{"formula": "PdMnSbBi", "sg": "P3m1", "case": "-1.5% biaxial strain in the (0001) plane", "xc": "PBEsol", "mean density of states in a window of roughly ±0.4 eV centred on E_F [states/eV per atom]": 0.614, "highest spin magnetic moment among all atomic sites [Bohr magnetons]": 3.274, "elastic strain energy [meV atom⁻¹]": 2.344, "avg. in-plane stress (+ = tension) [GPa]": -1.159}